Calculated properties

formula & method & result \\
\hline
TaB(111) with a Zr(0001) overlayer & r²SCAN+rVV10 & work of separation W_sep 4.63 J/m^2; Wad (capped at 2γ_metal) 3.90 J/m^2; θc 0 deg; vertical distance across the interface 1.92 Å \\
LaPt5/ZnO(0001) interface & r²SCAN & interface energy 0.44 J/m^2 \\